Computed values

## triclinic V25O32 in P1
r²SCAN+U results
splitting between the top valence band and the next same-spin band: 0.04 eV